Simulation summary

Q: What does LC-ωPBE-D3(BJ)/SMD//B3LYP-D4 give for the aqueous cleavage of the Si-O bond of Si(CH3)-O at a corner of the cage Si4O6, whose other corners bear H (a cluster model of a low-k organosilicate) by H3PO4 (3 further explicit waters, etchant at 1 mol/L, associative path) (remark: this method missed its lab check; the change with temperature is unreliable)?
A: The log10 of the Eyring rate per bond in s⁻¹ (80 °C, 1 mol/L of etchant) is 1.4 and the log10 of the Eyring rate per bond in s⁻¹ (160 °C, 1 mol/L of etchant) is 1.5.

Task: estimate the DFT-PBEsol result for In on Cu's site at the 1/2⟨110⟩ 60° dislocation in Cu [Fm3̄m] (dislocation with b = 1/2⟨110⟩ lying along ⟨110⟩ in the (111) slip plane, defect–image distance 7.6 Å along the line) (remark: the same calculation in r2SCAN missed its lab check).
Answer: binding energy to the dislocation (positive if they attract) 0.44 eV